Calculated properties

crystal; symmetry; theory; result; experiment
Rh2GaAs; P21; r2SCAN+rVV10; "density 10.05 g/cm³; energy above competing phases 108 meV/atom; cohesive energy 4.97 eV/atom; states at Fermi level 0.15 per eV per atom"; -
petedunnite (CaZnSi2O6); C2/c; r2SCAN meta-GGA; "density 3.85 g/cm³; energy above competing phases 10 meV/atom; cohesive energy 5.87 eV/atom"; -
K2ZnSnTe4; I-42m; r2SCAN+rVV10; volume 32.6 Å³/atom; -
HgNb8P4Se8; P-6m2; r2SCAN+rVV10; volume 20.7 Å³/atom; -
NaAl(CO3)(OH)2; Imma; r2SCAN meta-GGA; energy of formation -1.97 eV/atom; formation enthalpy -1964 kJ/mol, or -2.0355 eV/atom (dawsonite, 298.15 K)
Mg2CuZn3 (110) surface; P4332; r2SCAN meta-GGA; work function 4.32 eV; -
Cu16Zn8RuSi7Te16S16; P2; r2SCANh; volume 21.9 Å³/atom; -
Gd8Lu4Al17Si3O45N3; P1; r2SCAN meta-GGA; "density 6.24 g/cm³; energy above competing phases 27 meV/atom; cohesive energy 6.70 eV/atom"; -